{"formula": "CuAuBi", "sg": "P-3m1", "xc": "r2SCAN+rVV10", "400–700 nm absorption cross section per volume of a sphere in water in the small-particle limit [μm²/μm³]": 15, "700–1350 nm absorption cross section per volume of a sphere in water in the small-particle limit [μm²/μm³]": 3.0}
{"formula": "VMn2Co5", "sg": "I4/mmm", "xc": "r²SCAN", "400–700 nm absorption cross section per volume of a sphere in water in the small-particle limit [μm²/μm³]": 9.9, "700–1350 nm absorption cross section per volume of a sphere in water in the small-particle limit [μm²/μm³]": 2.8}
{"formula": "Y2Ni2SiC", "sg": "Immm", "xc": "r²SCAN", "400–700 nm absorption cross section per volume of a sphere in water in the small-particle limit [μm²/μm³]": 19, "700–1350 nm absorption cross section per volume of a sphere in water in the small-particle limit [μm²/μm³]": 8.0}
{"formula": "Ru2Ir", "sg": "Cm", "xc": "r²SCAN", "400–700 nm absorption cross section per volume of a sphere in water in the small-particle limit [μm²/μm³]": 5.8, "700–1350 nm absorption cross section per volume of a sphere in water in the small-particle limit [μm²/μm³]": 3.0}